Task: estimate the DFT (PBE) result for BaPd (Pm-3m, #221).
Answer: atomic volume 29.6 A^3/atom

Q: What does HSE06 hybrid DFT give for AlCuMg2Se4 (I-42m, #121)?
A: The magnetic moment per atom is 0.00 μ_B/atom.

Q: What does r2SCAN meta-GGA give for Ni2PdCl6 (P-3m1)?
A: The ΔEf is -0.90 eV/atom.

Task: estimate the r2SCAN meta-GGA result for F7KMgNi (Imma, #74).
Answer: atomic volume 13.5 A^3/atom

Q: What does r2SCAN meta-GGA give for F6SrTh (C2/m, #12)?
A: The ΔEf is -4.40 eV/atom.

Task: estimate the HSE06 hybrid DFT result for H6NaSr2Tc (Fm-3m, #225).
Answer: calculated direct band gap 2.77 eV

Task: estimate the r²SCAN+rVV10 result for Cs2LiO4V (Cmc2_1, #36).
Answer: magnetic moment per atom 0.00 μ_B/atom

Q: What does DFT (PBE) give for rhombohedral AlNdO3 (remark: 4f moments left out)?
A: The magnetic moment per atom is 0.00 μ_B/atom.

Q: What does r2SCAN meta-GGA give for GdSi2 (P6/mmm)?
A: The maximum atomic magnetic moment μ_max is 7.12 μB, the saturation magnetization is 0.00 T, the magnitude of the spin polarization at the Fermi level is 0.0 % and the ferromagnetic stabilization energy relative to the lowest competing magnetic order is -75 meV per magnetic atom.

Q: What does DFT (PBE) give for Cr3Mn3Ga2C2 (R-3m)?
A: The ΔEf is -0.04 eV/atom.

Q: What does r2SCAN meta-GGA give for B2EuF2O3 (P2_1, #4)?
A: The crystal density is 5.43 g cm⁻³, the ΔE vs. competing phases is 30 meV/atom and the cohesive energy (E_coh) is 6.24 eV/atom.

Task: estimate the r²SCAN+U result for FeMg4O5 (Cm, #8).
Answer: ΔEf -2.69 eV/atom